At the r2SCAN+rVV10 level, the (001) surface of Cd3TeSe2 (Fdd2) (ending in half a plane of Cd over TeSe2) shows a mean surface energy of 0.52 J/m² and a mean tensile surface stress averaged over directions of 0.1 N/m.

According to DFT (r2SCAN), the Mg₅Zn(001) surface (P4/mmm, No. 123) (top layer Mg, then Zn and, on the other side, top layer Mg, then Mg, Mg, Mg and Zn) has a mean surface energy of 0.76 J/m² and a mean tensile surface stress averaged over directions of 0.7 N/m.

According to r2SCAN+rVV10, the Cu₃In₃SiSe₈(102) surface (P-4, No. 81) (top layer In₂Se₃, then Cu and, on the other side, top layer InSe₂, then CuSiSe) has a mean surface energy of 0.66 J/m² and a mean tensile surface stress averaged over directions of 0.3 N/m.

At the r2SCAN+rVV10 level, the YZrSb(110) surface (I4/mmm, No. 139) (top layer Zr, then YSb and, on the other side, top layer YSb, then Zr) shows a mean surface energy of 1.40 J/m² and a mean tensile surface stress averaged over directions of 1.0 N/m.

At the DFT (r2SCAN) level, the WMoFeB₂(011) surface (Imm2, No. 44) (top layer a half-occupied layer of Fe, then MoB and, on the other side, top layer a half-occupied layer of Fe, then WB) shows a mean surface energy of 3.53 J/m² and a mean tensile surface stress averaged over directions of 3.2 N/m.

According to DFT (r2SCAN), the Cu₂HgSnTeS₃(001) surface (Cm, No. 8) (top layer a half-occupied layer of Cu, then 2 S and, on the other side, top layer a half-occupied layer of Cu, then Te) has a mean surface energy of 0.29 J/m² and a mean tensile surface stress averaged over directions of -0.1 N/m.

At the DFT (r2SCAN) level, the SrNiSn₃(101) surface (I4mm, No. 107) (top layer a half-occupied layer of Sr, then Sn and Ni and, on the other side, top layer a half-occupied layer of Sr, then Sn and Sn) shows a mean surface energy of 0.72 J/m² and a mean tensile surface stress averaged over directions of 1.3 N/m.

At the r2SCAN+U level, the CaV₂O₄(001) surface (C222₁, No. 20) (top layer CaO, then O and, on the other side, top layer O, then V) shows a mean surface energy of 1.55 J/m², a filled surface states above valence top of 0.33 eV, an empty surface states below conduction bottom of 0.22 eV and a mean tensile surface stress averaged over directions of -0.4 N/m.

According to DFT (r2SCAN), the (11-1) surface plane of AgZrO(AsO₄) (C2/c, No. 15) (top layer Ag, then O and, on the other side, top layer O, then Zr) has a mean surface energy of 0.87 J/m² and a mean tensile surface stress averaged over directions of -0.2 N/m.

At the DFT (r2SCAN) level, the ordered AlSb₀.₁₂₅As₀.₈₇₅(110) surface (F-43m, No. 216) (top layer Al₄As₄, then Al₄SbAs₃ and, on the other side, top layer Al₄SbAs₃, then Al₄As₄) shows a mean surface energy of 0.79 J/m², an empty surface states below conduction bottom of 0.26 eV and a mean tensile surface stress averaged over directions of 0.6 N/m.

According to DFT (r2SCAN), the (100) surface of Si7C (P-43m) (ending in 2 Si over SiC and, on the other side, ending in 2 Si over 2 Si and SiC) has a mean surface energy of 1.44 J/m² and a mean tensile surface stress averaged over directions of 2.0 N/m.

According to DFT (r2SCAN), the Ni₉AlB₈(001) surface (Cmcm, No. 63) (top layer Ni₂B, then Ni and, on the other side, top layer Ni₂AlB₂, then Ni₂B) has a mean surface energy of 2.19 J/m² and a mean tensile surface stress averaged over directions of 2.8 N/m.